crystal, system, theory, "core-level Rh 3d5/2 binding energy (from the Fermi level, calibrated to one measured line) [eV]", core-level Rh 3d5/2 binding-energy shift (relative to the substrate's own line) [eV], initial-state part of the Rh 3d5/2 shift (relative to the substrate's own line) [eV], final-state (screening) part of the Rh 3d5/2 shift (relative to the substrate's own line) [eV]
clean Rh(111), "surface Rh atom (bonded to 9 Rh, and to O of the adsorbate; 0.1 Å above the adsorbate-free surface's top heavy atom; one of 2 alike) beside intact adsorbed acetone, coverage 1.01 per nm²", r²SCAN ΔSCF on r²SCAN+rVV10 geometries, 306.98, -0.24, -0.32, 0.08